[HSE06 with spin-orbit coupling] CsK2Lu3O6 (space group C2/m): HSE06+SOC band gap indirectness (E_dir − E_g) = 0.18 eV
[HSE06 with spin-orbit coupling] half-Heusler LiMgBi: HSE06+SOC band gap indirectness (E_dir − E_g) = 0.00 eV
[HSE06 with spin-orbit coupling] Cs2AgRhCl6 (space group Fm-3m): HSE06+SOC band gap indirectness (E_dir − E_g) = 0.00 eV
[HSE06 with spin-orbit coupling] KLaTeS (space group R-3m): HSE06+SOC band gap indirectness (E_dir − E_g) = 0.75 eV
[HSE06 with spin-orbit coupling] Mg2GeTeBr4 (space group P-3m1): HSE06+SOC band gap indirectness (E_dir − E_g) = 0.61 eV